First-principles data

According to PBEsol on HSE06 geometries, the nitrogen interstitial in cubic indium(III) oxide (charge +2, spin 1/2, about C1 symmetry, nucleus: In with 5 O at 2.08 to 2.20 Å, 3.49 Å from the atom with the most spin) has a quadrupolar coupling constant C_Q of ¹¹⁵In of 142 MHz and an atomic spin population (Voronoi partitioning) of 0.003 electrons.
According to HSE06, rhodium incorporated on the gallium sublattice in InGaZnO4 (IGZO) [P2/m] (Ga and Zn ordered in rows, charge -1, spin 1/2, about Cs symmetry, nucleus: In with 6 O at 2.15 to 2.23 Å, 3.63 Å from the atom with the most spin, mean of 2 alike) has a quadrupolar coupling constant C_Q of ¹¹⁵In of 172 MHz, an EFG asymmetry (V_xx − V_yy)/V_zz of 0.57 and an atomic spin population (Voronoi partitioning) of 0.000 electrons.